Simulation summary

Calculations on the (100) surface of Pd4ZnAl [Pmn21] (8.1 Å film) with PET-MAD-S 1.6 (machine-learned potential) yield a specific surface energy of 1.6 J/m2.

With PET-OMAD-S+D3(BJ) (machine-learned potential), we obtain for ordered AlP0.6As0.4(11-20) surface [R3m, No. 160] (t_film = 5.9 Å) a specific surface energy of 1.2 J/m2.

Calculations on the (001) surface of BaNiS2 [P4/nmm] (8.8 Å film) with PBEsol yield a specific surface energy of 0.3 J/m2.

With PBEsol, we obtain for the (11-20) surface of Ge2SiC [P3m1] (3.6 Å film) (remark: doubtful: it includes the strain energy of another functional's geometry) a specific surface energy of 0.6 J/m2.

With r2SCAN, we obtain for TaLaBa2O6(010) surface [C2/m, No. 12] (t_film = 6.0 Å) (remark: doubtful: it includes the strain energy of another functional's geometry) a specific surface energy of 1.1 J/m2.

Calculations on niobium monophosphide(110) surface [I4_1md, No. 109] (t_film = 5.9 Å) with PBEsol yield a specific surface energy of 2.5 J/m2.

With revPBE+D3(BJ), we obtain for the (11-20) surface of ilmenite-type MgSnO3 [R-3] (10.7 Å film) (remark: doubtful: it includes the strain energy of another functional's geometry) a specific surface energy of 2.0 J/m2.

Calculations on InSc2N3(10-10) surface [P-3m1, No. 164] (t_film = 5.6 Å) with PBE (remark: doubtful: it includes the strain energy of another functional's geometry) yield a specific surface energy of 2.7 J/m2.

Calculations on the (111) surface plane of awaruite (FeNi3) (t_film = 10.2 Å) with MACE-MPA-0 (machine-learned potential) yield a specific surface energy of 2.3 J/m2.

With PBEsol, we obtain for MgSb2(001) surface [P2_1/m, No. 11] (t_film = 8.4 Å) a specific surface energy of 0.5 J/m2.

Calculations on the (001) surface plane of zabuyelite (dilithium carbonate) [C2/c, No. 15] (t_film = 5.8 Å) with PBE yield a specific surface energy of 0.2 J/m2.

Calculations on Ni4HfAs2(001) surface [P4_2/mnm, No. 136] (t_film = 9.4 Å) with r²SCAN+rVV10 (remark: doubtful: it includes the strain energy of another functional's geometry) yield a specific surface energy of 2.0 J/m2.

Calculations on the (110) surface of HfTiO4 [I41md] (9.4 Å film) with PBEsol+U (remark: doubtful: it includes the strain energy of another functional's geometry) yield a specific surface energy of 1.1 J/m2.

Calculations on B11 AgZr(001) surface (t_film = 19.6 Å) with PBEsol yield a specific surface energy of 2.5 J/m2.

Calculations on Au3Li(111) surface [Pm-3m, No. 221] (t_film = 6.9 Å) with MS2 (remark: doubtful: it includes the strain energy of another functional's geometry) yield a specific surface energy of 1.0 J/m2.

With LDA, we obtain for MoNb(010) surface [Cmmm, No. 65] (t_film = 11.5 Å) (remark: doubtful: it includes the strain energy of another functional's geometry) a specific surface energy of 3.1 J/m2.